Computed values

| formula | symmetry | functional | result |
|---|---|---|---|
| Zn$_2$SnBe$_2$S$_5$ | Imm2, orthorhombic | HSE06 hybrid DFT | density 3.708 g/cm³; mean distance to the nearest neighbour 2.235 Å; lattice constant a 3.670 Å; lattice constant b 20.84 Å; lattice constant c 5.010 Å; mean distance from the S site to its first shell of neighbours 2.303 Å |
| AlB$_2$P$_3$ | P3m1, trigonal | RPA@r²SCAN | formation energy -0.35 eV per atom |